First-principles data

| crystal | system | theory | remark | result |
|---|---|---|---|---|
| N vacancy complexed with H near the interface of coherently strained Al0.25Ga0.75N on GaN(0001) | 1.0 Å into the Al0.25Ga0.75N from interface 1, the Ga face, (0001), of GaN against Al0.25Ga0.75N | r2SCAN | one site in one model; not checked against measurements | binding energy (positive if bound) relative to a free H atom (charge +1 before and after) 1.34 eV; binding energy (positive if bound) relative to a free H atom (charge 0 before and after) 2.24 eV; binding energy (positive if bound) relative to a free H atom (Fermi level at the CBM of GaN) 2.13 eV |
| an N dangling bond (backed by three Ga) with added H near the interface of Si3N4 on GaN(1-100) | 0.8 Å into the GaN from interface 1 | HISS | one site in one model; the carrier is trapped on other atoms nearby; a lower structure may be missing; not checked against measurements | binding energy (positive if bound) relative to a free H atom (charge 0 before and after) 4.99 eV |
| S on As's site with added H near the interface of Al2O3 on As-terminated In0.5Ga0.5As(001) | d = 4.0 Å into In0.5Ga0.5As, interface 1: upper As-term. In0.5Ga0.5As(001)/Al2O3 | HISS | one site in one model; its depth differs with its charge; not checked against measurements | binding energy (positive if bound) relative to a free H atom (Fermi level at the VBM of In0.5Ga0.5As) 1.95 eV |
| B on Si's site with added H near the interface of SiO2 on Si(001) (model 2) | 8.0 Å into the Si from interface 1 | HSE06 | one site in one model; not checked against measurements | binding energy (positive if bound) relative to a free H atom (charge -1 before and after) 0.92 eV; binding energy (positive if bound) relative to a free H atom (Fermi level at the VBM of Si) 2.28 eV; binding energy (positive if bound) relative to a free H atom (Fermi level at mid-gap of Si) 1.72 eV; binding energy (positive if bound) relative to a free H atom (Fermi level at the CBM of Si) 1.15 eV |
| C on O's site with added H near the interface of amorphous SiO2 on β-Ga2O3(-201) | β-Ga2O3, 3.2 Å from interface 1 | HISS | one site in one model; includes a wider rearrangement of the stack; an unsure charge correction; its depth differs with its charge; the passivant doesn't stay bonded at the defect; not checked against measurements | binding energy (positive if bound) relative to a free H atom (Fermi level at the VBM of β-Ga2O3) 8.58 eV |
| C on Ga's site with added H near the interface of Al2O3 on GaN(0001) | 5.9 Å inside GaN from interface 1, Al2O3/GaN on the (0001) Ga face | r2SCAN | one site in one model; the passivant doesn't stay bonded at the defect; not checked against measurements | binding energy (positive if bound) relative to a free H atom (charge +2 before and after) 4.36 eV; binding energy (positive if bound) relative to a free H atom (charge +1 before and after) 2.51 eV; binding energy (positive if bound) relative to a free H atom (Fermi level at the VBM of GaN) 4.12 eV; binding energy (positive if bound) relative to a free H atom (Fermi level at mid-gap of GaN) 2.94 eV |
| As on Si's site with added H near the interface of SiO2 on Si0.75Ge0.25(001) strained to Si | z = 3.5 Å into Si0.75Ge0.25, with z = 0 at interface 1 | r2SCAN | one site in one model; the passivant doesn't stay bonded at the defect; its depth differs with its charge; not checked against measurements | binding energy (positive if bound) relative to a free H atom (Fermi level at the VBM of Si0.75Ge0.25) 1.14 eV; binding energy (positive if bound) relative to a free H atom (Fermi level at mid-gap of Si0.75Ge0.25) 1.43 eV; binding energy (positive if bound) relative to a free H atom (Fermi level at the CBM of Si0.75Ge0.25) 1.71 eV |
| DB_Ge (Ge2O back-bond configuration) with added H near the GeO2/Ge(001) interface | distance from interface 1 into the Ge: 0.8 Å | HSE06 | one site in one model; a lower structure may be missing; not checked against measurements | binding energy (positive if bound) relative to a free H atom (charge 0 before and after) 2.95 eV; binding energy (positive if bound) relative to a free H atom (Fermi level at the VBM of Ge) 2.95 eV; binding energy (positive if bound) relative to a free H atom (Fermi level at mid-gap of Ge) 2.87 eV; binding energy (positive if bound) relative to a free H atom (Fermi level at the CBM of Ge) 2.53 eV |
| C-for-O substitution with extra H near the interface of a-SiO2 capping a-InGaZnO4 (model 2) | 1.7 Å from interface 1 on the amorphous SiO2 side | HSE06 | one site in one model; includes a wider rearrangement of the stack; an unsure charge correction; the passivant doesn't stay bonded at the defect; a nearby site is lower; a lower state of another sort isn't counted; not checked against measurements | binding energy (positive if bound) relative to a free H atom (Fermi level at the VBM of amorphous InGaZnO4) 4.21 eV; binding energy (positive if bound) relative to a free H atom (Fermi level at mid-gap of amorphous InGaZnO4) 2.90 eV |
| defect complex of an oxygen vacancy and an added hydrogen atom near the a-HfO2/a-Al2O3 heterointerface | 0.9 Å from interface 1 on the amorphous Al2O3 side | r2SCAN | one site in one model; a lower structure may be missing; the passivant doesn't stay bonded at the defect; a nearby site is lower; a lower state of another sort isn't counted; includes a wider rearrangement of the stack; its depth differs with its charge; not checked against measurements | binding energy (positive if bound) relative to a free H atom (Fermi level at the VBM of amorphous HfO2) 4.13 eV |
| •In≡P2O dangling bond with an added H, near the Al2O3/InP(001) interface with In termination | depth 0.3 Å in InP from interface 2, between its lower cation-terminated (001) face and Al2O3 | HISS | one site in one model; the defect moves or rebonds away from this site; a lower structure may be missing; not checked against measurements | binding energy (positive if bound) relative to a free H atom (Fermi level at mid-gap of InP) 1.72 eV; binding energy (positive if bound) relative to a free H atom (Fermi level at the CBM of InP) 2.57 eV |
| N substituting for O, with H added, near the a-Al2O3/a-In3GaZn2O8 interface | 6.9 Å from interface 1 on the amorphous In3GaZn2O8 side | r2SCAN | one site in one model; includes a wider rearrangement of the stack; its depth differs with its charge; not checked against measurements | binding energy (positive if bound) relative to a free H atom (charge +4 before and after) 3.53 eV; binding energy (positive if bound) relative to a free H atom (charge +2 before and after) 3.58 eV |
| C substituting for O, with H added, near the a-HfO2/a-InGaZn4O7 interface | 3.7 Å from interface 1 on the amorphous InGaZn4O7 side | HSE06 | one site in one model; includes a wider rearrangement of the stack; the passivant doesn't stay bonded at the defect; an unsure charge correction; not checked against measurements | binding energy (positive if bound) relative to a free H atom (charge +5 before and after) 7.70 eV |
| P occupying a lattice site of Si with additional H near the interface between a film of HfO2 and its Si(001) substrate | in the silicon, 3.1 Å away from interface 1 with HfO2, top (001) face | r2SCAN | one site in one model; its depth differs with its charge; not checked against measurements | binding energy (positive if bound) relative to a free H atom (charge +1 before and after) 1.11 eV; binding energy (positive if bound) relative to a free H atom (Fermi level at the VBM of Si) 3.07 eV; binding energy (positive if bound) relative to a free H atom (Fermi level at mid-gap of Si) 2.69 eV; binding energy (positive if bound) relative to a free H atom (Fermi level at the CBM of Si) 2.31 eV |
| N on O's site with added H near the interface of amorphous Al2O3 on β-Ga2O3(-201) | β-Ga2O3, 1.1 Å from interface 1 | r2SCAN | one site in one model; the passivant doesn't stay bonded at the defect; its depth differs with its charge; not checked against measurements | binding energy (positive if bound) relative to a free H atom (charge +1 before and after) 4.00 eV |
| defect complex of an oxygen vacancy and an added hydrogen atom near the a-HfO2/a-SiO2 heterointerface | 0.8 Å from interface 1 on the amorphous SiO2 side | r2SCAN | one site in one model; not checked against measurements | binding energy (positive if bound) relative to a free H atom (charge +1 before and after) 3.56 eV; binding energy (positive if bound) relative to a free H atom (charge 0 before and after) 0.59 eV; binding energy (positive if bound) relative to a free H atom (Fermi level at mid-gap of amorphous HfO2) 2.09 eV |